DFT results

r2SCAN meta-GGA run on rhombohedral CaCr2HfO6 (#146), Mn substitutional on Cr (site 1 of 2), site fraction 1/8 finished: lattice constant a = 5.278 Å, lattice constant c = 13.71 Å, mean distance from the doped site to its 6 nearest neighbours = 2.018 Å, change in volume per atom = 0.344 %
r2SCAN meta-GGA run on Fe3Co2PtNi6 (P3m1), Ag substituting for Ni (site 2 of 6), 5.56% Ag finished: lattice constant a = 2.554 Å, lattice constant c = 24.80 Å, mean distance from the doped site to its 12 nearest neighbours = 2.579 Å, change in volume per atom = 1.572 %
r2SCAN meta-GGA run on orthorhombic MgSiN2 (Pna21), Te substituting for Si, 1 in 8 finished: lattice constant a = 5.441 Å, lattice constant b = 6.422 Å, lattice constant c = 5.058 Å, mean distance from the doped site to its 4 nearest neighbours = 2.082 Å, change in volume per atom = 4.170 %
r2SCAN meta-GGA run on β-gallium oxide (#12), Ni substitutional on Ga (6-fold site), with 25% nickel finished: lattice constant a = 11.91 Å, lattice constant b = 3.054 Å, lattice constant c = 5.830 Å, mean distance from the doped site to its 6 nearest neighbours = 1.964 Å, change in volume per atom = -2.062 %
GGA-PBEsol run on tetragonal VIr3In2 (#123) finished: lattice constant a = 2.901 Å, lattice constant c = 11.05 Å, density = 15.31 g/cm³, mean distance to the nearest neighbour = 2.701 Å, shortest distance between two atoms = 2.603 Å
r2SCAN meta-GGA run on LiFeW2O8 (C2/c), Ni substituting for Fe, 1 in 4 (remark: not the ground state) finished: lattice constant a = 9.247 Å, lattice constant b = 11.45 Å, lattice constant c = 4.876 Å, mean distance from the doped site to its 6 nearest neighbours = 1.965 Å, change in volume per atom = -0.840 %
r2SCAN meta-GGA run on MgIrGe (P-62m) finished: lattice constant a = 6.584 Å, lattice constant c = 3.809 Å
r2SCAN meta-GGA run on tetragonal MgPtPd2 (#123) finished: lattice constant a = 3.958 Å, lattice constant c = 3.876 Å